Computed values

## half-Heusler MgCuSb
PET-MAD-S 1.6 (machine-learned potential) results
remark: without LO-TO splitting
highest optical phonon frequency at Γ: 212 cm⁻¹